| formula | symmetry | case | functional | remark | result |
|---|---|---|---|---|---|
| amorphous gallium zinc oxide with an atomic Ga:Zn ratio of 1:2 | - | Zn atom (bonded to 4 O at 1.95 to 2.02 Å), defect-free, quenched sample 6 | r2SCAN with semicore states | such values missed their lab check; a learned potential made the glass | QCC C_Q for Zn-67 22.6 MHz |
| OH-terminated amorphous Ta2O5 (4.7 OH nm⁻²) | - | surface O atom (bonded to H and Ta, and to Al of the adsorbate; 1.0 Å below the adsorbate-free surface's top heavy atom) beside the adsorbed product of the step O-H* + AlMe2(OiPr) → O-AlMe(OiPr)* + CH4, coverage 0.79 per nm² | PBEsol ΔSCF on r2SCAN+rVV10 geometries | its lab check passed, but had no case like this; one small patch, and a learned potential made the glass; the surface is metastable, as it has a lower form; the product may have lower forms | O 1s binding energy (referenced to the vacuum level of the adsorbate-free surface, calibrated to one measured line) 536.94 eV; ΔBE(O 1s) vs. the substrate peak 1.59 eV |
| ZrSi2 | Cmcm | Sc on Zr's site | r²SCAN | not checked against measurements | solution energy of Sc relative to bulk Sc and bulk Zr 0.13 eV |
| β-Ga2O3 | C2/m | W on Ga's site, octahedral Ga site, charge +2, 1 unpaired electron, no free-carrier scattering, 1e20 defects/cm³, averaged over directions | HSE06 (partly with r2SCAN force constants) + T-matrix and Boltzmann transport | the same calculation in r2SCAN missed its lab check on dopants that give free carriers; the defect's scattering is probably a little low; leaves out scattering by the defect's spin or reorientation | lattice thermal conductivity κ_L at 300 K for a boundary mean free path of 20 nm 4.85 W/m-K; lattice thermal conductivity κ_L at 300 K for a boundary mean free path of 100 nm 7.24 W/m-K; lattice thermal conductivity κ_L at 300 K for a boundary mean free path of 1000 nm 10.6 W/m-K |